Simulation summary

Task: estimate the r2SCAN result for the (010) surface plane of In4GaAlN6 (indium gallium aluminum nitride) (Cm, no. 8) (10.2 Å thick).
Answer: electron affinity 4.3 eV

Task: estimate the r2SCAN result for the (110) surface of SrCaTe2 (P4/mmm) (9.7 Å film).
Answer: surface energy 0.3 J/m2

Task: estimate the rev-vdW-DF2 result for a sheet of Bi5SbSeTe8 (Cm) (2 layers).
Answer: electron affinity 4.5 eV

Q: What does HSE06 give for a two-dimensional structure of Hf3ZrSe8 (hafnium zirconium selenide) (P2/m, no. 10) (number of layers: 1)?
A: The calculated smallest direct gap is 1.165 eV.

Q: What does rev-vdW-DF2 give for a two-dimensional structure of rhombohedral germanium(II) selenide (3L)?
A: The cleavage energy is 0.9 J/m2.

Task: estimate the PBE result for aluminum-site lead (Pb_Al) in MgZnAl4O8 (magnesium zinc aluminum oxide) (I-4m2, no. 119) (site fraction 1/8) (remark: doubtful).
Answer: net spin moment of the cell 0.240 μB and largest spin moment on one atom 0.063 μB

Q: What does LDA give for a two-dimensional structure of Ta2ZnS4 (tantalum zinc sulfide) (P-3m1, no. 164) (number of layers: 1) (remark: doubtful: the gap is so narrow that the bands may be crossed or inverted)?
A: The calculated smallest direct gap is 0.851 eV.

Q: What does vdW-DF-C09 give for a two-dimensional structure of alpha-molybdic anhydride (number of layers: 1)?
A: The electron affinity is 6.9 eV.
Measurements on MoO3 (Pnma) find an electron affinity of 6.4 eV.

Q: What does PET-OMat-S (machine-learned potential) give for RuCo3Ni2 intermetallic (Pmmm, no. 47)?
A: The shear modulus (Hill average) is 94.53 GPa, the Young's modulus (Hill average) is 243.2 GPa, the Poisson's ratio (Hill average) is 0.286, the longitudinal speed of sound in a polycrystal is 5.734 km/s, the transverse speed of sound in a polycrystal is 3.137 km/s and the elastic Debye temperature is 462.9 K.

Task: estimate the r2SCAN+D4 result for the (11-20) surface plane of GaAlAs2 (gallium aluminum arsenide) (P3m1, no. 156) (12.0 Å thick).
Answer: surface energy 0.8 J/m2

Q: What does PET-MAD-S 1.6 (machine-learned potential) give for Si4SnGe3 (P2_1/m, no. 11)?
A: The energy of mixing from SiSn and SiGe in the R-3m structure is 18.42 meV/atom.

Q: What does PBE+D3(BJ) give for the (001) surface of rock-salt InAs (Fm-3m) (8.5 Å film) (remark: doubtful: it includes the strain energy of another functional's geometry)?
A: The surface energy is 0.6 J/m2.
As measured, InAs (F-43m) has a surface energy of 0.43 J/m² (single crystal, (110) face, indentation).

Q: What does r2SCAN give for Sn substituting for Al in TaRu2Al (P4/mmm) (1 in 8) (remark: doubtful: it includes the strain energy of another functional's geometry)?
A: The substitution energy is 2.1 eV.

Q: What does PET-OMAD-S (machine-learned potential) give for germanium-site tin (Sn_Ge) in chalcopyrite cadmium germanium diarsenide (I-42d, no. 122) (site fraction 1/8)?
A: The substitution energy is -0.1 eV.

Q: What does optB86b-vdW give for the (11-20) surface plane of Li2ZnSi3 (lithium zinc silicide) (P3m1, no. 156) (8.1 Å thick)?
A: The work function is 4.2 eV.

Q: What does LDA give for a (010) film of Ga2AlAsSb2 (about 9 Å thick ({100} on the underlying tetragonal axes), with N for the outermost As)?
A: The work function is 4.7 eV.

Task: estimate the PBEsol result for FePd (R-3m) (remark: without LO-TO splitting).
Answer: top optical phonon 251 cm-1

Task: estimate the RPBE result for the (100) surface plane of WRuO4 (tungsten ruthenium oxide) (Cmmm, no. 65) (13.5 Å thick).
Answer: density of states within about 0.2 eV of the Fermi level 0.575 states/eV per atom

Task: estimate the r2SCAN result for a neutral aluminum-site vacancy (V_Al) (site 4 of 4) in Ga4Al4P3As5 (Pm, no. 6) (32-site supercell).
Answer: largest spin moment on one atom 0.238 μB

Task: estimate the PBEsol result for a body-centered cubic elemental tantalum(001) slab (6.6 Å thick).
Answer: surface energy 3.0 J/m2
As measured, Ta (bcc, Im-3m) has a mean surface energy of 2.8 J/m².

Q: What does PBEsol give for LaSc2RuO6 (lanthanum scandium ruthenium oxide) (R3, no. 146)?
A: The lattice constant a is 5.444 Å and the lattice constant c is 14.44 Å.

Q: What does RPBE give for a neutral silicon-on-germanium antisite defect (Si_Ge) in SiGe (Pmma, no. 51) (in-plane biaxial strain of -1.2%, (100) orientation (pseudocubic {110}), 32-atom simulation cell, Si-rich growth conditions) (remark: doubtful: it includes the strain energy of another functional's geometry)?
A: The defect formation energy is 0.0 eV.

Q: What does PBEsol give for C11b NbSi2 (I4/mmm) (remark: doubtful: it includes the strain energy of another functional's geometry)?
A: The energy of formation is -0.6 eV/atom.
When NbSi2 (P6222) is measured, the formation enthalpy is -32.1 kcal/mol, or -0.464 eV/atom (298 K).

Task: estimate the PBEsol result for gallium-site silicon (Si_Ga) (site 3 of 3) in Ga5AlP6 (gallium aluminum phosphide) (Cm, no. 8) (Si doping level: 20%).
Answer: lattice constant a 6.654 Å, lattice constant b 11.50 Å, lattice constant c 6.574 Å, mean distance from the doped site to its 4 nearest neighbours 2.276 Å and change in volume per atom -1.648 %

Q: What does PBE give for the (001) surface of Cu (Fm-3m) (5.4 Å film)?
A: The mean distance to the nearest neighbour is 2.544 Å, the distance between the film's outermost nuclei is 3.552 Å and the shortest distance between two atoms is 2.544 Å.

Q: What does PBE give for Pb2Cd2SSe3 (Pm)?
A: The energy of formation is -0.5 eV/atom.

Task: estimate the PBEsol result for a neutral indium-site vacancy (V_In) (site 2 of 2) in InGaAs2 (indium gallium arsenide) (P-4m2, no. 115) (24-site supercell).
Answer: mean outward shift of the defect site's first shell of neighbours -0.389 Å and largest shift of a host atom 0.477 Å

Q: What does PBEsol give for HfTi3Si8 (hafnium titanium silicide) (Amm2, no. 38)?
A: The density of states within about 0.4 eV of the Fermi level is 0.288 states/eV per atom.

Task: estimate the LDA result for Al12P10SbAs (Amm2, no. 38) (remark: doubtful: it includes the strain energy of another functional's geometry).
Answer: energy of formation -0.5 eV/atom

Q: What does PBEsol give for a BeZn2S2Se(11-20) slab (P3m1, no. 156) (7.5 Å thick)?
A: The electron affinity is 3.3 eV.

Q: What does PBEsol give for a GaBNSb(11-20) slab (R3m, no. 160) (3.5 Å thick)?
A: The electron affinity is 3.5 eV.

Task: estimate the LDA result for Li2CdZnP2 (lithium cadmium zinc phosphide) (R3m, no. 160).
Answer: calculated widest gap near the Fermi level 0.720 eV and calculated gap between filled and empty levels 0.720 eV